First-principles data

HSE06 predicts that Mg2 Nb2 O7 (space group P-1) has a lattice parameter a of 5.279 angstrom, a unit-cell parameter b of 5.400 angstrom and a lattice constant c of 10.38 angstrom.
PBEsol gives a neutral missing fluorine atom (v_F) (site 3 of 6) in Cu1 F11 Na1 Zr2 (space group P-1) (30-atom cell, from the pure elements) (remark: doubtful) a formation energy E_f of 3.16 eV.
r2SCAN gives a neutral Pd vacancy (site 2 of 2) in Pd3Au12In (space group P4/mmm) (32-atom cell) an average outward breathing displacement of the defect's nearest neighbours of -0.033 angstrom and a largest atomic shift in the host crystal of 0.072 angstrom.
r2SCAN gives a neutral O vacancy in CrSnO2 (space group R-3m) (28-atom cell) a density of states within about 0.4 eV of the Fermi energy of 0.143 states/eV per atom, a spin polarisation near the Fermi level of 4.28 %, a total magnetization of the cell of 20.57 μ_B and a largest atomic spin magnetic moment of 2.608 μ_B.
LDA gives a neutral Ga vacancy (next to 2 As and 2 P) in In2Ga3PAs4 (space group Cm) (30-atom cell, from the pure elements) (remark: doubtful: it includes the strain energy of another functional's geometry) a formation energy E_f of 3.54 eV.
r2SCAN+SOC predicts that a neutral missing germanium atom (v_Ge) (site 2 of 3) in Ge2 Ir1 (space group C2/m) (36-atom cell, Ge-rich) (remark: doubtful: it includes the strain energy of another functional's geometry) has a formation energy E_f of 1.66 eV.
r2SCAN+rVV10 gives a (010)-oriented surface of Au1 Ni1 Sr3 (space group C2/m) (8.2 Å film) a WF of 2.55 eV.
GAM predicts that the (100) surface of GaAl4P2As3 (space group I-4m2) (7.9 Å film) has an E_vac − E_VBM of 5.32 eV.
HSE06 predicts that a (10-10)-oriented surface of Li1 S2 Sn1 (space group R-3m) (6.5 Å film) (remark: doubtful: it includes the strain energy of another functional's geometry) has a specific surface energy of 0.22 J/m2.
PET-OMAD-S (machine-learned potential) gives Cs2 Ge2 Hg3 S8 (space group P-1) a ΔEf of -0.58 eV/atom.
HISS predicts that a slab model of the (110) surface of ordered GaP0.5As0.5 (about 10 Å thick, with N for the outermost As) (remark: doubtful: the cells may differ in a second way, such as a distortion that only some of them made, so their differences needn't come from the stated change) has an E_vac − E_CBM of 4.05 eV.
HSE06 gives a (010)-oriented surface of Pd1 Pt4 Zr1 (space group Cmcm) (17.8 Å film) a density of states within about 0.2 eV of the Fermi energy of 0.494 states/eV per atom.
PET-OMat-S+D3(BJ) (machine-learned potential) predicts that a neutral missing sodium atom (v_Na) in Ce1 Na1 Se2 (space group R-3m) (28-atom cell, from the pure elements) has a formation energy E_f of 1.69 eV.
optB86b-vdW gives rhodium substituting for rhenium (Rh_Re) in Re1 S1 Te1 (space group F-43m) (1 in 16) (remark: doubtful: it includes the strain energy of another functional's geometry) an energy of substitution of 0.80 eV.
PBEsol gives In1 Mg5 Rh4 (space group P4/mmm) a frequency of the lowest Γ-point optical mode (negative values denote imaginary frequencies) of 59.28 cm-1.
HSE06 gives a (100)-oriented surface of Al2 Hf3 (space group P4_2/mnm) (3.7 Å film) a WF of 3.97 eV.